DFT results

With DFT-LDA, we obtain for Hf4CN3 (space group C2/m) (started as C2/m (form 2)) (remark: doubtful: it includes the strain energy of another functional's geometry) an energy relative to the C2/m (form 1) structure of -4.23 meV/atom.